formula & case & theory & remark & ¹⁷O quadrupole coupling constant (C_Q) [MHz] \\
\hline
non-crystalline In–Ga–Zn oxide with [In]:[Ga]:[Zn] = 1:1:2 & O atom (bonded to 1 In, 1 Ga and 1 Zn at 1.83 to 2.12 Å), undefected host, quenched structure no. 3 & LAK on r2SCAN geometries & such values missed their lab check; a learned potential made the glass & 5.30 \\